DFT results

At the PBEsol + Boltzmann transport level, V2B3 in Cmcm (remark: the same calculation in r2SCAN missed its lab check) shows a phonon-limited resistivity at 295 K (along a) of 11.5 μΩ cm, a phonon-limited resistivity at 295 K (along b) of 14.6 μΩ cm, a phonon-limited resistivity at 295 K (along c) of 8.94 μΩ cm and a phonon-limited resistivity at 295 K (averaged over directions) of 11.2 μΩ cm.
According to HSE06 + Boltzmann transport with a constant mean free path, NbOsTe4 in Pmn2_1 (r2SCAN-relaxed structure, a < b < c) (remark: not checked against measurements; without dispersion, so weakly bound layers or chains may lie too far apart) has a transverse orbital magnetoresistance Δρ/ρ (averaged over three axes, with field times mean free path at 100 T nm) of 2.2 %, a transverse orbital magnetoresistance Δρ/ρ (averaged over three axes, with field times mean free path at 1000 T nm) of 81 %, a longitudinal orbital magnetoresistance Δρ/ρ (averaged over three axes, with field times mean free path at 100 T nm) of 0.52 % and a longitudinal orbital magnetoresistance Δρ/ρ (averaged over three axes, with field times mean free path at 1000 T nm) of 10 %.
According to PBEsol on HSE06 geometries, the model's 33 O atoms bonded to three Hf in the amorphous HfO2 in a stack of a-La2O3 on a-HfO2 (remark: atoms' shifts narrowly missed their lab check; one small model of the interface; includes this model's interface dipole) has a mean initial-state O 1s binding-energy shift (relative to the mean line inside the amorphous La2O3) of 0.82 eV, a lowest initial-state O 1s binding-energy shift (relative to the mean line inside the amorphous La2O3) of 0.41 eV and a highest initial-state O 1s binding-energy shift (relative to the mean line inside the amorphous La2O3) of 1.41 eV.
At the r2SCAN+rVV10 level, SiMe3Cl adsorbed on TiN(111), with a full layer of O in the places of the next N, and H on one O in three (1.08 intact molecules per nm²) (remark: not checked against measurements; an idealized termination) shows an adsorption energy (negative if bound) of -0.61 eV.
At the PBEsol on rescaled r2SCAN geometries (VASP) level, substitutional N on the C site at the (111) intrinsic stacking fault in SiC (silicon carbide) in F-43m (defect charge of +1) (remark: not checked against measurements; uncertain by about 0.01 eV from the potential step across the fault) shows a segregation energy (on the site nearest the fault plane, negative if bound, from the side of the polar fault on which the guest's energy is lower) of 0.181 eV and a segregation energy (on the lowest site near the fault, negative if bound, from the side of the polar fault on which the guest's energy is lower) of 0.007 eV.
At the ωB97M-V//ωB97X-D3(BJ) level, the gas-phase dissociation Nb(NtBu)Cl3⁻ → NbCl3⁻ + NtBu (remark: not checked against measurements) shows a dissociation energy at 0 K of 5.07 eV.
According to r2SCAN, Y,Ce-codoped polar orthorhombic (Pca2_1) HfO2 with Y on 12.5% and Ce on 6.25% of the cation sites and compensating vacancies on 3.12% of the O sites (zero external stress, random alloy modelled by one Hf26Y4Ce2O62 SQS) (remark: the polar phase is strongly distorted) has a mean static permittivity (at fixed strain) of 26.9, a static permittivity along the long axis a (at fixed strain) of 21.6, a static permittivity along b (at fixed strain) of 27.2 and a static permittivity along the polar axis c (at fixed strain) of 31.9.
At the ωB97M-V/C-PCM//B3LYP-D4 level, the aqueous cleavage of the Si-Si bond of SiH3-SiH3 (a cluster model of silicon) by F⁻ with NH4⁺ (associative reaction path, 1 M etchant as a preformed complex, 3 added explicit waters) (remark: this method missed its lab check; no saddle was found, so a constrained structure stands in for it) shows a Gibbs energy of the second transition state relative to the separated reactants (Si-Si breaks, 25 °C) of 85.3 kJ/mol and a Gibbs energy of the third transition state relative to the separated reactants (Si-O forms, 25 °C) of 91.1 kJ/mol.
At the RPBE ΔSCF on r2SCAN+rVV10 geometries level, a C atom (bonded to 3 H and N; one of 8 alike) of intact adsorbed Sn(NMe2)4 on half-monolayer (2×1) phase of O in triply coordinated sites on Mo(110) (surface coverage 0.89 nm⁻²) (remark: not checked against measurements; the hole is probably overscreened in this small cell; a charge-transfer final state, so the main line may lie higher) shows a core-level C 1s binding-energy shift (relative to C bonded to 3 H and N in gaseous Sn(NMe2)4, after adding the adsorbate-free surface's work function) of -0.09 eV.
At the HSE06 at r2SCAN's lattice level, the Sn–N complex (Sn_Si–N_i) in diamond cubic silicon (q = +1, point group Cs) (remark: the structure may be metastable in r2SCAN) shows a mean distance from N to 3 Si neighbours (for the defect's N, 64-site cell, one k-point) of 1.735 Å.
At the HISS level, a near-interface O vacancy with F incorporated in an amorphous Al2O3/bixbyite In2O3(001) stack (in bixbyite In2O3, 7.3 Å from interface 1) (remark: one site in one model; not checked against measurements) shows a passivation reaction energy (negative if exothermic) exchanging atoms with F2 molecules (Fermi level at mid-gap of bixbyite In2O3) of -3.88 eV and a passivation reaction energy (negative if exothermic) from HF, releasing 1/2 H2 (Fermi level at mid-gap of bixbyite In2O3) of -0.84 eV.
According to r2SCAN, Hf on Al's site at the coherent twin boundary on (111) in Al3Sc in Pm-3m (remark: not checked against measurements) has a segregation energy (on the site nearest the fault plane, negative if bound) of 0.026 eV, a segregation energy (on the lowest site near the fault, negative if bound) of -0.106 eV and a change in the fault energy per 1% of sites (estimated for a dilute random solution) of -6.3 mJ/m².
According to optB88-vdW//rev-vdW-DF2, CH3Br* on Si-terminated t-MoSi2(112) (remark: the same calculation in rev-vdW-DF2 missed its lab check on binding energies) has a harmonic free energy of adsorption at 10 Pa (200 °C) of 0.59 eV, a harmonic free energy of adsorption at 10 Pa (300 °C) of 0.79 eV and a harmonic free energy of adsorption at 10 Pa (400 °C) of 0.99 eV.
According to ωB97X-D3(BJ), gaseous OsMe2 (name: dimethylosmium) has a zero-point energy of 1.890 eV.
At the PBEsol ΔSCF on r2SCAN+rVV10 geometries level, an F atom (bonded to Ti) of intact adsorbed TiF4 on clean NiAl(110) (surface coverage 1.08 nm⁻²) (remark: its lab check passed, but had no case like this) shows a core-level F 1s binding energy (from the Fermi level, calibrated to one measured line) of 684.30 eV.
At the r2SCAN on r2SCAN+rVV10 geometries level, a free-standing (-111) film of 6 cation layers cut from monoclinic (P21/c) ZrO2 (bare, doped with 2 Al for Zr and 1 O vacancy per 44 Å² cell, dopants in the outermost cation layer) (remark: the same calculation in r2SCAN+rVV10 missed its lab check; the doped film is only metastable with the dopants in the middle) shows a segregation energy from the film's middle (negative if favorable) of -0.614 eV per Al.
At the r2SCAN+rVV10 level, a short-circuited Pt(111)/wurtzite Al0.67Sc0.33N(0001)/Pt(111) capacitor (16 cation planes thick, ordered alloy with zigzag chains of the rarer cation, fcc Pt strained to fit the film, abrupt single-domain model, at the interface that the polarization points toward) (remark: not checked against measurements) shows a distance from the film's outermost cations to the electrode's first plane of 2.41 Å, a buckling of the electrode's first plane of 0.07 Å, a Bader charge of the nearer half of the electrode of -5.27 e/nm², a mean Bader charge of the film's outermost N of -2.18 e and a greatest height of the film's N beyond its outermost cations of -0.46 Å.
According to r2SCAN+rVV10//rev-vdW-DF2, the reaction PFO* → PO* + F* on Rh(111) (remark: not checked against measurements; the slab's lower magnetic state isn't used) has a reaction energy (each species adsorbed separately) of 0.32 eV.
According to HSE06, a N interstitial defect in α-quartz silica (charge 0, spin 1/2, about C1 symmetry, nucleus: Si with 3 O at 1.60 to 1.61 Å and 1 N at 1.74 Å, 2.41 Å from the atom with the most spin) (remark: the isotropic part lacks core polarization) has a principal ²⁹Si hyperfine value (smallest in size) of 15.2 MHz, a principal ²⁹Si hyperfine value (middle in size) of 17.0 MHz and a principal ²⁹Si hyperfine value (largest in size) of 18.9 MHz.
At the ωB97M-V//ωB97X-D3(BJ) level, gaseous CHBr (name: bromomethylene) (remark: not checked against measurements) shows an anion vertical detachment energy of 1.72 eV.
At the a collision-limit estimate on ωB97M(2)//PBE0-D3(BJ) level, the gas-phase reaction Zn(SiH3)Cl → ZnCl + SiH3 (remark: not checked against measurements) shows a log10 of an upper bound on the high-pressure rate constant in s⁻¹ (200 °C) of -15.4, a log10 of an upper bound on the high-pressure rate constant in s⁻¹ (300 °C) of -9.6 and a log10 of an upper bound on the high-pressure rate constant in s⁻¹ (400 °C) of -5.6.
At the LAK on r2SCAN geometries level, an H atom (neighbours In at 1.75 Å (which has 4 O), In at 1.92 Å (5 O); nearest O at 2.40 and 2.50 Å) at interstitial H (charge -1; as H on metal; nearest metals In at 1.8 Å, In at 1.9 Å, Zn at 2.9 Å, In at 3.0 Å and Zn at 3.4 Å) in amorphous InZnO_x (In/Zn = 2/1) (remark: such values missed their lab check, which had only other elements; a learned potential made the glass; usually not the lowest form at this charge) shows a quadrupole coupling C_Q of ²H of 0.087 MHz and a field-gradient asymmetry η of 0.11.
At the LAK on r2SCAN geometries level, a Ga atom (bonded to 5 O at 1.86 to 2.02 Å) in amorphous In-Ga-Zn oxide (In:Ga:Zn = 2:1:3) (defect-free, quenched sample 1) (remark: such values missed their lab check; a learned potential made the glass) shows a quadrupole coupling C_Q of ⁷¹Ga of 19.0 MHz.
According to HSE06, polar orthorhombic (Pca21) HfO2 with La on 6.25% of the cation sites, Al on 6.25% of the cation sites and compensating vacancies on 3.12% of the O sites (stress-free, one quasi-random Hf28La2Al2O62 cell) (remark: not checked against measurements; the polar phase is strongly distorted) has a Hill bulk modulus of 170 GPa and a Hill shear modulus of 79 GPa.